Simulation summary

amorphous InGaZnO4 (cooled at 3 K/ps), O atom (neighbours Ga at 1.94 Å (which has 5 O), Zn at 2.01 Å (4 O), In at 2.06 Å (4 O); 2.79 Å from the defect) at an O vacancy (charge 0; the missing O was bonded to 1 Ga and 2 Zn; nearest metals Ga at 1.4 Å, Zn at 1.8 Å, Zn at 1.9 Å, Ga at 2.9 Å and Ga at 3.0 Å) by r2SCAN with half a core hole (remark: such values missed their lab check; a learned potential made the glass) -> O K-edge XANES onset shift (same atom, with defect minus without) -0.94 eV, O K-edge absorption centroid shift relative to the same atom without the defect 0.09 eV